With r²SCAN+U, we obtain for NiCoFeO4 (space group Imma) a cell volume per atom of 9.8 Å³/atom.